First-principles data

RPBE+D3 gives Al1 In1 N2 in Pmn2₁ a hole conductivity effective mass (directional harmonic mean) of 0.437 mₑ.